formula, space group, system, theory, remark, result
CH2CHC/Ir(211), -, -, rev-vdW-DF2, this method missed its lab check, formation energy referenced to gas-phase CH4 and H2 1.95 eV
"OH/H-terminated Si(100)-(2×1) (one of each per dimer, all OH on the same side of the dimer row)", -, "reaction O-H* + AlMe3 → O-AlMe2* + CH4 (first ligand exchange), computational cell spanning 1.18 nm^2", HSE06-D3(BJ)//r2SCAN+rVV10, "its k-points omit Γ, so the gap may be too wide", "E_LUMO − E_vac of the slab after reaction, with any gaseous byproduct removed -3.57 eV"
rutile germanium dioxide, "P42/mnm, #136", O-site P, DD-RSH-CAM, an unsure finite-size correction; the host's gap may be too wide; this method missed its lab check, (5+/3+) transition level above the valence band 3.10 eV; (5+/3+) transition level below the conduction band 2.14 eV
gas-phase electron-impact dissociative ionization e + ScF3 → ScF2⁺ + F + 2e, -, -, r2SCAN-D4//ωB97X-D3(BJ), not checked against measurements, thermochemical reaction threshold ΔE(0 K) 13.69 eV
SiO2 on biaxially strained Si0.75Ge0.25(001) (in-plane lattice constant of Si), -, "Si dangling bond (backed by two Si and one Ge, a model of the Pb1 centre) near the interface, z = 1.0 Å into Si0.75Ge0.25, with z = 0 at interface 1", HISS, one site in one model; the same calculation in HSE06 failed its lab check on Si and SiC, effective correlation energy U for defect charge q = 0 1.16 eV
the gas-phase oxidative addition Co(CH2CHCH2)(CO)2 + Si2H6 → Co(CH2CHCH2)(SiH3)2(CO)2, -, -, ωB97X-D3(BJ), -, "singlet TS entropy relative to isolated reactants (T = 298 K, p = 1 bar) -172.3 J/(mol K); vibrational zero-point component of Δ‡H on the singlet PES referenced to the separated reactants 7.8 kJ mol⁻¹"
appearance of F⁺ from gaseous C6F14 under electron impact (co-products: CF3CFCF2CF2CF2CF3 + 2 e⁻), -, parent molecule: perfluorohexane, B2GP-PLYP-D3(BJ)//ωB97X-D3(BJ), this method's mean absolute error is over its lab check's limit, thermochemical reaction threshold ΔE(0 K) 22.15 eV
V_O containing one H in amorphous In_2Ga_1Zn_1O_x, -, "averaged over sites, Fermi level at EC, chemical potentials from ½O2 and ½H2", HISS, "a learned potential made the glass; not checked against measurements; some of its traps are shallow in r2SCAN, and may ionise in a larger cell", defect formation energy E^f[X^q] for q = -1 4.87 eV
"Σ11 (113) symmetric tilt grain boundary about the [1-10] axis in fluorite CoSi2, with Ta substituting for Si", -, number of solute atoms per unit GB area = 2.13 nm⁻², LAK + Landauer transport, the same calculation in r2SCAN missed its lab check on pure metals' clean boundaries; may not be converged, excess specific resistance relative to the clean boundary 1.33 fΩ m²; specific resistance 3.39 fΩ m²; average reflection probability R 73.0 %; Landauer conductance per unit cross-sectional area 0.2151 ×10¹⁵ S/m²
the gas-phase dissociation SiCl3(StBu)⁺ → SiCl2(StBu)⁺ + Cl, -, -, ωB97M-V//ωB97X-D3(BJ), not checked against measurements, E_diss at 0 K 2.43 eV
"W (110), bare", -, "HfCl4 adsorbed on a full inhibitor layer of benzaldehyde (bound by benzaldehyde → C7H5O* + ½ H2; 2.0 per nm²), less one molecule per cell,, 1.48 nm² periodic slab model", transition-state theory on optB88-vdW//r2SCAN+rVV10, not checked against measurements; with estimated vibrations, Arrhenius parameter Ea of molecular desorption at 250 °C 2.58 eV; log10 of the molecular desorption rate constant in s⁻¹ at 150 °C -12.4; log10 of the molecular desorption rate constant in s⁻¹ at 250 °C -6.5; log10 of the molecular desorption rate constant in s⁻¹ at 350 °C -2.5
bixbyite indium oxide, -, "Li interstitial, N_defect = 1e20 cm^-3, charge state +1, free-carrier scattering omitted", HSE06 (partly with r2SCAN force constants) + T-matrix and Boltzmann transport, the same calculation in r2SCAN missed its lab check on dopants that give free carriers; the defect's scattering is probably a little low, κ_lat at room temperature with defect-induced IFC changes alone (defect mass set to zero) 12.0 W/mK
gas-phase dissociative ionization e⁻ + HfCl2(OMe)2 → HfCl2(OMe) + OCH3⁺ (rearranged) + 2 e⁻, -, -, r2SCAN-D4//ωB97X-D3(BJ), not checked against measurements, thermochemical reaction threshold ΔE(0 K) 12.49 eV
T-phase (P42/nmc) HfO2 (001) film with 6 layers of metal ions and vacuum on both sides, -, "indexed with a = 3.6 Å, b = 3.6 Å, c = 5.2 Å, no adsorbates", PBEsol on r2SCAN+rVV10 geometries, not checked against measurements, γ_surf (mean of both faces) 1.44 J/m²; ΔE vs. bulk monoclinic (P21/c) 516.6 meV per cation; E_rel of the parent crystal (reference: bulk monoclinic P21/c) 134.8 meV per cation; unsigned vacuum potential jump ΔV_vac between opposite faces 0.00 eV
gas-phase dissociation AlEt3 → AlEt2 + C2H5, -, -, ωB97M-V//ωB97X-D3(BJ), not checked against measurements, bond dissociation energy at 0 K 3.36 eV
platinum, "Fm-3m, #225", "under uniaxial tension along [110], all other stress components relaxed", r²SCAN, "a lower, probably false magnetic state was set aside", "d(Pt–Pt) (most elongated Pt–Pt bond, tensile strain ε = 0%) 2.786 Å; d(Pt–Pt) (most elongated Pt–Pt bond, tensile strain ε = 1%) 2.814 Å; d(Pt–Pt) (most elongated Pt–Pt bond, tensile strain ε = 1.75%) 2.835 Å; d(Pt–Pt) (most elongated Pt–Pt bond, tensile strain ε = 2.1%) 2.845 Å; d(Pt–Pt) (most elongated Pt–Pt bond, tensile strain ε = 2.5%) 2.855 Å; d(Pt–Pt) (most elongated Pt–Pt bond, tensile strain ε = 3%) 2.869 Å"
transition state (TS) of CH3CH2SH(g) + SiH(NH2)3(g) → H2(g) + Si(NH2)3(SCH2CH3)(g), -, singlet path; second reactant: a molecular model of a hydride on nitride; surface modeled: silicon nitride, ωB97X-D3(BJ), -, bond-breaking H···S distance 1.72 Å; Mayer bond order of the breaking H–S bond 0.33; bond-breaking Si···H distance 1.73 Å; Mayer bond order of the breaking Si–H bond 0.42; forming-bond distance r(H–H) 0.95 Å; forming-bond H-H bond order (Mayer) 0.44
gaseous SiHMeCl⁺, -, "singlet, cation of: chlorohydrido(methyl)silicon", ωB97X-D3(BJ), -, Si(center)–H(ligand) distance 1.467 Å; silicon–carbon distance 1.810 Å; silicon–chlorine distance 1.955 Å; angle between the Si–C and Si–Cl bonds 122 deg; angle between the Si–C and Si–H bonds 123 deg; angle between the Si–Cl and Si–H bonds 115 deg
"Ge(100)-(2×1), with one F on each dimer atom", -, "etch step (*Ge)2GeF2 + HF(g) → (*Ge)GeF3 + *GeH (HF breaking the Ge-Ge back bond; once the site has reacted with 1 F2), 1.28 nm² cell", r2SCAN+rVV10, this method missed its lab check on barriers, activation energy from the adsorbed state 1.76 eV; E(TS) − E(separated reactants) 1.19 eV; ΔE‡_rev 1.22 eV
O-site Cl in amorphous Ga-Zn mixed oxide ([Ga]:[Zn] = 1:1), -, "O site originally coordinated by two Ga (1.83, 1.84 Å) and one Zn (1.98 Å), Fermi level at the CBM, referenced to ½Cl2 and ½O2", HISS, "a learned potential made the glass; not checked against measurements; one site in one model; the ion has left its site, so it's more like an interstitial near a neutral vacancy", defect formation energy E^f[X^q] for q = -1 2.70 eV
cadmium–lanthanum neutral-atom pair in isolation, -, "lowest state found, head-on (180° c.m. scattering), c.m. energies", scalar-relativistic LDA, not checked against measurements, distance of closest approach at 1000 eV 0.729 Å; distance of closest approach at 3000 eV 0.528 Å
non-crystalline In–Ga–Zn oxide with [In]:[Ga]:[Zn] = 1:3:6, -, "O atom (bonded to 2 Ga and 2 Zn; 2.66 Å from the defect) at an O vacancy holding one H (charge -1; as H on metal; the missing O was bonded to 1 In, 1 Ga and 2 Zn; nearest metals Ga at 1.9 Å, Zn at 2.0 Å, Zn at 2.3 Å, In at 2.9 Å and Zn at 3.5 Å)", LAK on r2SCAN geometries, "such values missed their lab check; a learned potential made the glass; it may ionize in a larger cell; metals trap two of the electrons, and in HSE06 such forms are almost never as stable as charge +1", ¹⁷O QCC (C_Q) -2.82 MHz
"fluorinated monoclinic ZrO2(-111), with 18.0 F per nm²", -, "ligand transfer F* + Si(CH3)4 → CH3* + SiF(CH3)3, which hands CH3 to a top Zr atom (originally bonded to 5 F and 3 O), 1.33 nm² cell", r2SCAN+rVV10, "not checked against measurements; other bonds change too; the product has a lower form; the starting site has a lower form; the surface is metastable, as it has a lower form", ΔE_rxn (separated reactants → separated products) 1.39 eV; desorption energy of the gaseous reaction product 1.20 eV
gaseous RhO(OH), -, name: hydroxooxorhodium, ωB97M-V//ωB97X-D3(BJ), -, Rh 4d weight in the hole orbital created by vertical ionization 44 %; O 2p weight in the hole orbital created by vertical ionization 27 %; Rh 5s weight in the hole orbital created by vertical ionization 25 %; share of the vertical-ionization hole orbital not accounted for by the isolated atoms' occupied shells 4 %; root-mean-square (RMS) radius of the orbital from which the electron is removed in vertical ionization 1.4 Å
zinc-blende boron phosphide, "F-43m, #216", "B-site Ge, q = +1, no scattering by free electrons or holes", HSE06 (partly with r2SCAN force constants) + T-matrix and Boltzmann transport, "the same calculation in r2SCAN missed its lab check on dopants that give free carriers; from a small supercell, whose images affect the defect strongly", concentration of defects at which the phonon thermal conductivity at room temperature falls by 10% 1.4e+18 cm⁻³; concentration of defects at which the phonon thermal conductivity at room temperature falls by 50% 3.5e+19 cm⁻³
Sc5Si3, "P63/mcm, #193", r2SCAN-relaxed structure, HSE, -, average Fermi velocity 2.69 ×10⁵ m/s
O vacancy near the interface of monoclinic-phase HfO2(001) on an amorphous SiO2 layer, -, "0.5 Å into the monoclinic HfO2 from interface 2, at a site bonded to 2 Hf + 1 Si", r²SCAN, one site in one model; the same calculation in HSE06 missed its lab check, trap level Et(0/-1) above EV of monoclinic HfO2 4.37 eV
amorphous WO3 with 4.1 OH per nm² (a model of tungsten's native oxide), -, "reaction O-H* + Mo(NtBu)2(NMe2)2 → O-Mo(NtBu)2(NMe2)* + HNMe2 (Mo(NtBu)2(NMe2)2 = bis(tert-butylimido)bis(dimethylamido)molybdenum), 1.46 nm² cell", optB88-vdW//r2SCAN+rVV10, not checked against measurements; one patch of a glass that a learned potential made; other bonds change too; the product isn't quite the equation's, ΔE_rxn (separated reactants → separated products) -1.80 eV
the gas-phase reaction AlCpCl2 → AlCl2 + Cp, -, -, r2SCAN-D4//PBE0-D3(BJ), not checked against measurements, BDE_298 319.6 kJ mol⁻¹
Si–N bond cleavage in the silicon nitride cluster model Si(NH2)2(OH)-NHSiH3 by HF with acetic acid in aqueous solution, -, "3 extra explicit H2O, [preassociated etchant] = 1 M, associative mechanism", ωB97M-V/SMD//B3LYP-D4, this method missed its lab check, "Gibbs free energy of the reactant complex relative to the separated reactants at 25 °C -21.0 kJ mol⁻¹; Gibbs free energy of the first transition state (Si-F bond formation) relative to the separated reactants at 25 °C -1.9 kJ mol⁻¹; ΔG of the first intermediate (adduct) vs. separated reactants at 25 °C -48.2 kJ mol⁻¹; relative free energy at 25 °C of the adduct formed as the second intermediate, with the sum of the isolated reactants set to zero -68.5 kJ mol⁻¹; Gibbs energy of the third activated complex (Si-O bond forming) minus the summed Gibbs energies of the individual reactants at 25 °C -38.3 kJ mol⁻¹; Gibbs energy of the third reaction intermediate (adduct) minus the summed Gibbs energies of the individual reactants at 25 °C -59.5 kJ mol⁻¹"
wurtzite aluminum nitride, -, "Al-site B, charge state 0", r²SCAN, "such values missed their lab check, which had only other elements", "initial-state Al 2p core-level binding-energy shift relative to the perfect crystal, averaged over 8 atoms 3.0 Å from the defect center 0.04 eV; initial-state Al 2p core-level binding-energy shift relative to the perfect crystal, averaged over 4 atoms 3.1 Å from the defect center 0.08 eV; initial-state Al 2p core-level binding energy shift relative to the pristine crystal for an atom 5.0 Å from the defect center -0.11 eV"
Mo(110) with no preadsorbed species, -, "band of the antisymmetric C-H stretch of CH3 bonded to C (2 modes per cell) at the reacting site after the step EtSH → SEt* + H* (EtSH dissociates at a bond to H), slab model with a cell area of 1.1 nm²", r2SCAN+rVV10, the product may have lower forms, average length of the stretching bonds 1.093 Å; bond-parallel Cartesian force constant k∥ between the two bonded atoms 29.8 eV/Å²